Simulation summary

1. InGaZnO₄ in the amorphous state, O atom (bonded to 1 In and 2 Ga; 3.02 Å from the defect) at an O vacancy (charge +2; the missing O was bonded to 2 In and 1 Ga; nearest metals In at 2.3 Å, In at 2.5 Å, Ga at 3.0 Å, In at 3.2 Å and Ga at 3.4 Å): DFT-r2SCAN (remark: such values missed their lab check; a learned potential made the glass) NQCC C_Q for ¹⁷O 5.58 MHz, EFG tensor asymmetry 0.07